Calculated properties

crystal & symmetry & system & method & result \\
\hline
Pt5CoCu4Bi2 & Cm & - & DFT-r2SCAN & near-Fermi-level density of states (DOS, window half-width ≈ 0.4 eV) 0.415 states/eV per atom; spin polarization ratio near the Fermi energy -12.14 %; max. atomic spin moment m_s 2.146 Bohr magnetons \\
Ge₃Sc₂Se₃Te₃ & R3m, #160 & - & DFT-r2SCAN & near-Fermi-level density of states (DOS, window half-width ≈ 0.4 eV) 0.200 states/eV per atom \\
InBi & P2/m & P2/m order with 50% unlike pairs & DFT-r2SCAN & near-Fermi-level density of states (DOS, window half-width ≈ 0.4 eV) 0.447 states/eV per atom \\
Pt3PbSb2 & Cmcm & - & DFT-PBEsol & near-Fermi-level density of states (DOS, window half-width ≈ 0.4 eV) 0.457 states/eV per atom \\
Ni₃Ag₂IrCu₉ & Cm, #8 & - & DFT-PBEsol & near-Fermi-level density of states (DOS, window half-width ≈ 0.4 eV) 0.759 states/eV per atom; spin polarization ratio near the Fermi energy -18.72 %; max. atomic spin moment m_s 0.351 Bohr magnetons \\
Ta₂HfGe₃C₆ & P3m1, #156 & - & DFT (LDA) & near-Fermi-level density of states (DOS, window half-width ≈ 0.4 eV) 0.307 states/eV per atom \\
Zr₄Ir₃RhPt₄Zn₄ & P-43m, #215 & - & DFT-r2SCAN & near-Fermi-level density of states (DOS, window half-width ≈ 0.4 eV) 0.528 states/eV per atom \\
LaSb2 & P4/nmm & - & PBEsol+SOC & near-Fermi-level density of states (DOS, window half-width ≈ 0.4 eV) 0.702 states/eV per atom \\
NiPtCo₆ & P4/nmm, #129 & lattice fixed to that of NiPtCu₆ & DFT-r2SCAN & near-Fermi-level density of states (DOS, window half-width ≈ 0.4 eV) 0.869 states/eV per atom; spin polarization ratio near the Fermi energy -68.89 %; max. atomic spin moment m_s 2.098 Bohr magnetons \\
Fe₃Co₃PdNi₅ & Pmm2, #25 & pressurized to 16 GPa & SOGGA & near-Fermi-level density of states (DOS, window half-width ≈ 0.4 eV) 0.836 states/eV per atom; spin polarization ratio near the Fermi energy -42.36 %; max. atomic spin moment m_s 2.751 Bohr magnetons \\
HfTaRu₂O₈ & C2/m, #12 & - & DFT-PBEsol & near-Fermi-level density of states (DOS, window half-width ≈ 0.4 eV) 0.622 states/eV per atom; spin polarization ratio near the Fermi energy -20.95 %; max. atomic spin moment m_s 0.454 Bohr magnetons \\
V₂MoSe₆ & P1, #1 & P1-type ordering & rVV10 & near-Fermi-level density of states (DOS, window half-width ≈ 0.4 eV) 0.529 states/eV per atom; energy relative to the C2/m ordering 2.029 meV/atom \\